We ran r²SCAN on Li5 Sn2(0001) surface (R-3m) (film 13.2 angstroms in thickness) and found that its electronic density of states near the Fermi level (within about 0.2 eV) is 0.485 states/eV per atom.